DFT results

Task: estimate the r²SCAN ΔSCF on r²SCAN+rVV10 geometries result for a Ru atom (in C10H9Ru; bonded to 8 C, and to 2 Al and 2 Ru of the surface) of reacted RuCp2 (split into C10H9Ru (on Al and Ru) and H (on Ru)) on bare RuAl(110) surface (adsorbate coverage of 1.00 per nm²) (remark: not checked against measurements; other products may be lower; less sure for a transition metal in a compound).
Answer: core-level Ru 3d5/2 binding-energy shift (relative to Ru bonded to 10 C in gaseous RuCp2, after adding the adsorbate-free surface's work function) -0.96 eV, initial-state part of the Ru 3d5/2 shift (relative to Ru bonded to 10 C in gaseous RuCp2, after adding the adsorbate-free surface's work function) 1.88 eV and final-state (screening) part of the Ru 3d5/2 shift (relative to Ru bonded to 10 C in gaseous RuCp2, after adding the adsorbate-free surface's work function) -2.84 eV